Simulation summary

ordered Sn0.25Si0.75O2 [R3m] / MACE-MPA-0+D3(BJ) (machine-learned potential) / E_f: -2.49 eV atom⁻¹
Cl2Ni [Fm-3m] / r²SCAN (remark: doubtful: it includes the strain energy of another functional's geometry) / E_f: -0.29 eV atom⁻¹ [experiment: Cl2Ni (R-3m): formation enthalpy = -305.3 kJ/mol (298 K)]
ordered PbGe0.5Si0.5O4 [Cmm2] / MACE-MPA-0 (machine-learned potential) / E_f: -1.53 eV atom⁻¹
V2FeSi [Fm-3m] / GGA-PBEsol (remark: not the ground state) / E_f: -0.28 eV atom⁻¹
SeTe7V3W [Pm] / PET-MAD-S 1.6 (machine-learned potential) (remark: doubtful: it includes the strain energy of another functional's geometry) / E_f: -0.34 eV atom⁻¹
PbZnSe2 [P3m1] / PET-MAD-S 1.6 (machine-learned potential) / E_f: -0.61 eV atom⁻¹
FePd3Sn2 [Pnma] / GGA-PBE / E_f: -0.28 eV atom⁻¹
C2Hf3N2V [P3m1] / GGA-PBE (remark: doubtful: it includes the strain energy of another functional's geometry) / E_f: -0.62 eV atom⁻¹